According to PET-OMat-S (machine-learned potential), BSiAsN4 in #146 has a C44 of 33.56 GPa and a Poisson's ratio (Voigt–Reuss–Hill average) of 0.316.
At the MACE-MPA-0 (machine-learned potential) level, MoTaSi4C6 in #156 shows a C44 of 79.08 GPa, a Poisson's ratio (Voigt–Reuss–Hill average) of 0.274, a polycrystalline longitudinal sound velocity of 7.595 km s⁻¹, a polycrystalline shear wave velocity of 4.241 km s⁻¹ and a Debye temperature ΘD from the average sound velocity of 621.6 K.
At the PET-MAD-S 1.6 (machine-learned potential) level, ordered RbNaSe0.5Te0.5 in #99 shows a C44 of 9.74 GPa, a Poisson's ratio (Voigt–Reuss–Hill average) of 0.265, a polycrystalline longitudinal sound velocity of 3.135 km s⁻¹, a polycrystalline shear wave velocity of 1.774 km s⁻¹ and a Debye temperature ΘD from the average sound velocity of 181.6 K.
According to PET-OMat-S (machine-learned potential), ordered Cd0.125Hg0.5Zn0.375S in #156 has a C44 of 18.88 GPa, a Poisson's ratio (Voigt–Reuss–Hill average) of 0.336, a polycrystalline longitudinal sound velocity of 3.741 km s⁻¹, a polycrystalline shear wave velocity of 1.861 km s⁻¹ and a Debye temperature ΘD from the average sound velocity of 214.8 K.
At the PET-OMAD-S+D3(BJ) (machine-learned potential) level, ordered Sc0.5Ga0.25Al0.25N in #123 shows a C44 of 164.7 GPa, a Poisson's ratio (Voigt–Reuss–Hill average) of 0.199, a polycrystalline longitudinal sound velocity of 9.376 km s⁻¹, a polycrystalline shear wave velocity of 5.749 km s⁻¹ and a Debye temperature ΘD from the average sound velocity of 878.5 K.
According to SOGGA, Lu2SrS2H4 in #139 has a C44 of 60.09 GPa, a Poisson's ratio (Voigt–Reuss–Hill average) of 0.202, a polycrystalline longitudinal sound velocity of 4.871 km s⁻¹, a polycrystalline shear wave velocity of 2.978 km s⁻¹ and a Debye temperature ΘD from the average sound velocity of 406.5 K.
At the SevenNet-0 (machine-learned potential) level, CuNiRh in #99 shows a C44 of 90.12 GPa, a Poisson's ratio (Voigt–Reuss–Hill average) of 0.368, a polycrystalline longitudinal sound velocity of 4.979 km s⁻¹, a polycrystalline shear wave velocity of 2.278 km s⁻¹ and a Debye temperature ΘD from the average sound velocity of 328.7 K.
At the PET-MAD-S 1.6 (machine-learned potential) level, PbZnCuAgTe4 in #82 shows a C44 of 20.58 GPa, a Poisson's ratio (Voigt–Reuss–Hill average) of 0.353, a polycrystalline longitudinal sound velocity of 3.127 km s⁻¹, a polycrystalline shear wave velocity of 1.490 km s⁻¹ and a Debye temperature ΘD from the average sound velocity of 158.1 K.
At the MACE-MPA-0 (machine-learned potential) level, BaLaTe2 in P4/mmm shows a C44 of 14.55 GPa, a Poisson's ratio (Voigt–Reuss–Hill average) of 0.266, a polycrystalline longitudinal sound velocity of 3.575 km s⁻¹, a polycrystalline shear wave velocity of 2.018 km s⁻¹ and a Debye temperature ΘD from the average sound velocity of 198.2 K.
According to SevenNet-l3i5 (machine-learned potential), AlZn2Ru4Ge in #123 has a C44 of 59.85 GPa, a Poisson's ratio (Voigt–Reuss–Hill average) of 0.372, a polycrystalline longitudinal sound velocity of 5.158 km s⁻¹, a polycrystalline shear wave velocity of 2.330 km s⁻¹ and a Debye temperature ΘD from the average sound velocity of 325.8 K.
According to PET-OMAD-S (machine-learned potential), GaYLa2 in #123 has a C44 of 25.56 GPa, a Poisson's ratio (Voigt–Reuss–Hill average) of 0.273, a polycrystalline longitudinal sound velocity of 3.455 km s⁻¹, a polycrystalline shear wave velocity of 1.930 km s⁻¹ and a Debye temperature ΘD from the average sound velocity of 212.9 K.
According to PBEsol, Al2RuZr in #216 has a C44 of 95.14 GPa and a Poisson's ratio (Voigt–Reuss–Hill average) of 0.379.
At the PBEsol level, ordered Cd0.2Zn0.8Se0.8Te0.2 in #160 shows a C44 of 19.33 GPa, a Poisson's ratio (Voigt–Reuss–Hill average) of 0.324, a polycrystalline longitudinal sound velocity of 3.978 km s⁻¹, a polycrystalline shear wave velocity of 2.030 km s⁻¹ and a Debye temperature ΘD from the average sound velocity of 233.2 K.
At the PET-MAD-S 1.6 (machine-learned potential) level, CsSrInCl6 in P312 shows a C44 of 6.79 GPa, a Poisson's ratio (Voigt–Reuss–Hill average) of 0.347, a polycrystalline longitudinal sound velocity of 2.759 km s⁻¹, a polycrystalline shear wave velocity of 1.336 km s⁻¹ and a Debye temperature ΘD from the average sound velocity of 134.1 K.
At the PET-OMat-S (machine-learned potential) level, AgLaAlCa in #99 shows a C44 of 27.13 GPa, a Poisson's ratio (Voigt–Reuss–Hill average) of 0.298, a polycrystalline longitudinal sound velocity of 3.710 km s⁻¹, a polycrystalline shear wave velocity of 1.991 km s⁻¹ and a Debye temperature ΘD from the average sound velocity of 221.4 K.
At the HISS level, Ag3SO4F in #215 shows a C44 of 11.35 GPa, a Poisson's ratio (Voigt–Reuss–Hill average) of 0.434, a polycrystalline longitudinal sound velocity of 3.639 km s⁻¹, a polycrystalline shear wave velocity of 1.245 km s⁻¹ and a Debye temperature ΘD from the average sound velocity of 174.5 K.